MgO (magnesia), hafnium atom occupying a magnesium lattice site, total spin moment of 0 μB in the +2 charge state and 1 μB in the +1 charge state; DFT (r2SCAN) (remark: from an extrapolated curve; such values missed their lab check); E(q = +1, Req of q = +2) − E(q = +1, Req of q = +1): 1.27 eV; HR factor, q = +1, starting at the q = +2 geometry: 16
tungstenite (tungsten disulphide) (P6_3/mmc, no. 194), titanium atom occupying a tungsten lattice site, total spin moment of 1 μB in the -1 charge state and 0 μB in the -2 charge state; DD-r2SCAN (remark: an unsure charge correction; such values missed their lab check); E(q = -1, Req of q = -2) − E(q = -1, Req of q = -1): 0.02 eV; HR factor, q = -1, starting at the q = -2 geometry: 0.95; effective vibrational quantum ħΩ at charge -1 along the generalized coordinate Q between charge states -1 and -2: 18 meV; E(q = -2, Req of q = -1) − E(q = -2, Req of q = -2): 0.02 eV; HR factor, q = -2, starting at the q = -1 geometry: 0.98; effective vibrational quantum ħΩ at charge -2 along the generalized coordinate Q between charge states -1 and -2: 18 meV
2H-molybdenum(IV) sulfide (P6_3/mmc, no. 194), hydrogen interstitial defect, total spin moment of 0 μB in the +1 charge state and 1 μB in the 0 charge state; hybrid DFT (HSE06) (remark: such values missed their lab check); E(q = +1, Req of q = 0) − E(q = +1, Req of q = +1): 0.72 eV; E(q = 0, Req of q = +1) − E(q = 0, Req of q = 0): 0.33 eV
monoclinic zirconium oxide, carbon interstitial defect, N↑ − N↓ equivalent to 1 μB at q = -1 and 0 μB at q = -2, higher-lying local minimum at q = -1; HISS (remark: one charge is never the lowest (negative U); such values missed their lab check); E(q = -1, Req of q = -2) − E(q = -1, Req of q = -1): 1.17 eV; HR factor, q = -1, starting at the q = -2 geometry: 29; effective vibrational quantum ħΩ at charge -1 along the generalized coordinate Q between charge states -1 and -2: 35 meV; E(q = -2, Req of q = -1) − E(q = -2, Req of q = -2): 1.20 eV; HR factor, q = -2, starting at the q = -1 geometry: 25; effective vibrational quantum ħΩ at charge -2 along the generalized coordinate Q between charge states -1 and -2: 42 meV
hexagonal lanthanum(III) oxide (P-3m1, no. 164), carbon atom occupying a lanthanum lattice site, total spin moment of 0 μB in the +1 charge state and 1 μB in the 0 charge state; DD-r2SCAN (remark: one charge is never the lowest (negative U); from an extrapolated curve; such values missed their lab check); E(q = 0, Req of q = +1) − E(q = 0, Req of q = 0): 1.14 eV; HR factor, q = 0, starting at the q = +1 geometry: 38
ZnO (zinc(II) oxide), pair made of a silver atom occupying a zinc lattice site and a zinc vacancy defect, total spin moment of 1 μB in the -2 charge state and 0 μB in the -3 charge state; DFT (r2SCAN) (remark: the pair isn't bound at some charges; one charge would lose its carrier to a band; such values missed their lab check); E(q = -2, Req of q = -3) − E(q = -2, Req of q = -2): 0.70 eV; HR factor, q = -2, starting at the q = -3 geometry: 35; effective vibrational quantum ħΩ at charge -2 along the generalized coordinate Q between charge states -2 and -3: 16 meV; E(q = -3, Req of q = -2) − E(q = -3, Req of q = -3): 0.72 eV; HR factor, q = -3, starting at the q = -2 geometry: 29; effective vibrational quantum ħΩ at charge -3 along the generalized coordinate Q between charge states -2 and -3: 20 meV
Si (silicon), pair made of substitutional antimony and a fluorine interstitial defect, total spin moment of 0 μB in the +2 charge state and 1 μB in the +1 charge state; DFT (r2SCAN) (remark: one charge is never the lowest (negative U); the pair isn't bound at some charges; such values missed their lab check); E(q = +2, Req of q = +1) − E(q = +2, Req of q = +2): 0.11 eV; HR factor, q = +2, starting at the q = +1 geometry: 4.7; effective vibrational quantum ħΩ at charge +2 along the generalized coordinate Q between charge states +2 and +1: 24 meV; effective vibrational quantum ħΩ at charge +1 along the generalized coordinate Q between charge states +2 and +1: 13 meV; luminescence band width at 0 K for capture of a hole by the defect with charge +1: 0.14 eV
C-type yttrium(III) oxide, bismuth atom occupying an yttrium lattice site, Y site type: 6 × O at mean 2.28 Å, spin polarization 0 μB at q = -2 and 1 μB at q = -3, metastable minimum used for q = -3; DFT (r2SCAN) (remark: one charge is never the lowest (negative U); one charge would lose its carrier to a band; from an extrapolated curve; such values missed their lab check); E(q = -3, Req of q = -2) − E(q = -3, Req of q = -3): 1.25 eV; HR factor, q = -3, starting at the q = -2 geometry: 56
rutile stannic oxide (P4_2/mnm, no. 136), carbon atom occupying an oxygen lattice site, N↑ − N↓ equivalent to 0 μB at q = +4 and 1 μB at q = +3, higher-lying local minimum at q = +3; DFT (r2SCAN) (remark: it has rearranged away from the named sites; one charge is never the lowest (negative U); the same atoms are lower as another defect; from an extrapolated curve; such values missed their lab check); E(q = +3, Req of q = +4) − E(q = +3, Req of q = +3): 0.56 eV; HR factor, q = +3, starting at the q = +4 geometry: 23
4H-silicon carbide, pair made of a phosphorus atom occupying a carbon lattice site and a phosphorus atom occupying a silicon lattice site, C_h–Si_k site pair, total magnetization 0 μ_B (q = +2) and 1 μ_B (q = +1); hybrid DFT (HSE06) (remark: one charge is never the lowest (negative U); the pair isn't bound at some charges; from an extrapolated curve; such values missed their lab check); E(q = +1, Req of q = +2) − E(q = +1, Req of q = +1): 0.40 eV; HR factor, q = +1, starting at the q = +2 geometry: 8.2
zinc-blende boron arsenide, tantalum atom occupying a boron lattice site; hybrid DFT (HSE06) (remark: unreliable, as a larger cell changes the relaxation energy greatly); Franck-Condon shift dFC for capture of an electron by a center of charge +1: 0.08 eV
InGaZnO4 (IGZO) (P2/m, no. 10), pair made of a magnesium atom occupying a zinc lattice site and an indium vacancy defect, cation-ordered structure, In site coordinated by 6 O, average distance 2.19 Å, total magnetic moment 1 μB for q = 0 and 2 μB for q = -1, metastable configuration for q = 0; hybrid DFT (HSE06) (remark: the same atoms are lower as another defect; may be a broken-symmetry spin state; the pair isn't bound at some charges; depends on the cell's size; from an extrapolated curve; such values missed their lab check); E(q = 0, Req of q = -1) − E(q = 0, Req of q = 0): 0.45 eV; HR factor, q = 0, starting at the q = -1 geometry: 13
GaAs (gallium(III) arsenide), pair made of an oxygen atom occupying an arsenic lattice site and an arsenic vacancy defect, N↑ − N↓ equivalent to 1 μB at q = +1 and 0 μB at q = 0, higher-lying local minimum at q = +1; hybrid DFT (HSE06) (remark: one charge is never the lowest (negative U); from an extrapolated curve; such values missed their lab check); E(q = +1, Req of q = 0) − E(q = +1, Req of q = +1): 0.41 eV
InP (indium(III) phosphide), bismuth atom occupying an indium lattice site, total spin moment of 1 μB in the +1 charge state and 0 μB in the 0 charge state; HISS (remark: such values missed their lab check); E(q = +1, Req of q = 0) − E(q = +1, Req of q = +1): 0.16 eV; HR factor, q = +1, starting at the q = 0 geometry: 6.5; effective vibrational quantum ħΩ at charge +1 along the generalized coordinate Q between charge states +1 and 0: 23 meV; E(q = 0, Req of q = +1) − E(q = 0, Req of q = 0): 0.17 eV; HR factor, q = 0, starting at the q = +1 geometry: 6.7; effective vibrational quantum ħΩ at charge 0 along the generalized coordinate Q between charge states +1 and 0: 24 meV
sapphire (aluminium oxide), arsenic atom occupying an aluminum lattice site, total spin moment of 1 μB in the +1 charge state and 0 μB in the 0 charge state; hybrid DFT (HSE06) (remark: one charge is never the lowest (negative U); such values missed their lab check); E(q = +1, Req of q = 0) − E(q = +1, Req of q = +1): 1.41 eV; HR factor, q = +1, starting at the q = 0 geometry: 19; effective vibrational quantum ħΩ at charge +1 along the generalized coordinate Q between charge states +1 and 0: 65 meV; E(q = 0, Req of q = +1) − E(q = 0, Req of q = 0): 1.61 eV; HR factor, q = 0, starting at the q = +1 geometry: 22; effective vibrational quantum ħΩ at charge 0 along the generalized coordinate Q between charge states +1 and 0: 67 meV
baddeleyite-type hafnium dioxide, pair made of a tungsten atom occupying a hafnium lattice site and an oxygen vacancy defect, at the O site with 3 Hf neighbors (average distance 2.08 Å), spin moment 2 μB in the -2 charge state and 1 μB in the -3 charge state; DFT (r2SCAN) (remark: the spin is unsure; such values missed their lab check); E(q = -2, Req of q = -3) − E(q = -2, Req of q = -2): 0.72 eV; HR factor, q = -2, starting at the q = -3 geometry: 20; effective vibrational quantum ħΩ at charge -2 along the generalized coordinate Q between charge states -2 and -3: 26 meV; E(q = -3, Req of q = -2) − E(q = -3, Req of q = -3): 0.69 eV; HR factor, q = -3, starting at the q = -2 geometry: 19; effective vibrational quantum ħΩ at charge -3 along the generalized coordinate Q between charge states -2 and -3: 27 meV